Simulation summary

Sb₂Te₂S (Pnma, no. 62), (0 1 0) face, top layer Sb₂Te₂S, then Sb₂Te₂S by r2SCAN+rVV10 → Sb surface-atom displacement along the outward normal, referenced to the slab center -0.04 Å, S surface-atom displacement along the outward normal, referenced to the slab center 0.13 Å
Ca₄BiNTe (Cmcm, no. 63), (1 0 3) face, top layer Ca₄BiNTe, then Ca₄BiNTe by r2SCAN+rVV10 → Bi surface-atom displacement along the outward normal, referenced to the slab center -0.04 Å, N surface-atom displacement along the outward normal, referenced to the slab center -0.16 Å, Te surface-atom displacement along the outward normal, referenced to the slab center -0.17 Å
AgCuTiTe₃ (C2/m, no. 12), (4 0 1̄) face, top layer AgTe, then Te by r2SCAN+rVV10 → Ag surface-atom displacement along the outward normal, referenced to the slab center -0.19 Å, Te surface-atom displacement along the outward normal, referenced to the slab center 0.04 Å
TlScMo2O8 (P-3m1), (10-10) surface, ending in O (out of MoO2) over MoO (out of MoO2) and 2 O by DFT-r2SCAN → O surface-atom displacement along the outward normal, referenced to the slab center -0.12 Å
Rb₂Pt₃US₆ (Fmmm, no. 69), (0 1 0) face, top layer half a layer of Rb, then Rb by DFT-r2SCAN → Rb surface-atom displacement along the outward normal, referenced to the slab center -0.18 Å
Heusler Pd₂MnGe, (1 1 0) face, top layer Pd₂MnGe, then Pd₂MnGe by DFT-r2SCAN → Pd surface-atom displacement along the outward normal, referenced to the slab center -0.12 Å, Mn surface-atom displacement along the outward normal, referenced to the slab center 0.10 Å, Ge surface-atom displacement along the outward normal, referenced to the slab center 0.00 Å
Ag₃SeF₂ (Immm, no. 71), (0 1 1) face, top layer half a layer of Ag, then F by DFT-r2SCAN → Ag surface-atom displacement along the outward normal, referenced to the slab center -0.79 Å
MnNi₂Al₃ (P4/mmm, no. 123), (1 0 0) face, top layer half a layer of Al, then MnNi₂ by DFT-r2SCAN → Al surface-atom displacement along the outward normal, referenced to the slab center -0.06 Å
Ta₃W (Cmcm, no. 63), (1 1 0) face, top layer 2 Ta, then TaW by DFT-r2SCAN → Ta surface-atom displacement along the outward normal, referenced to the slab center -0.16 Å
Sc₃ZnAl₃Ge₂ (P6̄2m, no. 189), (101̄0) face, top layer Sc, then Ge by DFT-r2SCAN → Sc surface-atom displacement along the outward normal, referenced to the slab center -0.12 Å
CaTaO₂N (calcium tantalum oxynitride) (Pmc2₁, no. 26), (0 1 0) face, top layer 2 O, then O by DFT-r2SCAN → O surface-atom displacement along the outward normal, referenced to the slab center -0.24 Å
Al₂V₄O₉ (C2/c, no. 15), (0 0 1) face, top layer V, then 3 O by r2SCAN+U → V surface-atom displacement along the outward normal, referenced to the slab center -0.48 Å
BaPdF₄ (I4/mcm, no. 140), (1 0 0) face, top layer 2 F, then BaPd by DFT-r2SCAN → F surface-atom displacement along the outward normal, referenced to the slab center -0.15 Å
CaAl2Si2-type BaMg₂As₂, (101̄0) face, top layer half a layer of Ba, then MgAs by r2SCAN+rVV10 → Ba surface-atom displacement along the outward normal, referenced to the slab center -0.09 Å
CaIr₂Ge₂ (I4/mmm, no. 139), (1 0 1) face, top layer half a layer of Ca, then Ir by DFT-r2SCAN → Ca surface-atom displacement along the outward normal, referenced to the slab center -0.22 Å
β-BaMo₂TeO₉, (1 0 0) face, top layer O (out of 3 O), then 2 O (out of 3 O) and Mo₂O by DFT-r2SCAN → O surface-atom displacement along the outward normal, referenced to the slab center 0.04 Å